Computed values

[transition-state theory on HSE06-D3(BJ)//r²SCAN+rVV10] bare α-quartz SiO2(0001) closed by siloxane bridges, etch step (*O)3SiF + HF(g) → (*O)2SiF2 + *OH (HF breaking the Si-O back bond; once the site has reacted with 1 HF), 1.44 nm² cell (remark: r2SCAN+rVV10 missed its lab check on barriers): log10 of the rate of crossing the barrier in s⁻¹ (from the gas at 1 Torr, per free site, 25 °C) = -13.2, log10 of the rate of crossing the barrier in s⁻¹ (from the gas at 1 Torr, per free site, 250 °C) = -6.5, log10 of the rate of crossing the barrier in s⁻¹ (from the gas at 1 Torr, per free site, 600 °C) = -2.9, log10 of the rate constant of crossing the barrier in s⁻¹ (from the adsorbed state, 25 °C) = -7.8, log10 of the rate constant of crossing the barrier in s⁻¹ (from the adsorbed state, 250 °C) = 0.5